| crystal | space group | case | theory | formation energy [eV] |
|---|---|---|---|---|
| Heusler CuAuZn<sub>2</sub> | Fm-3m | neutral Zn vacancy defect, at the Zn-rich extreme | r2SCAN | 0.36 |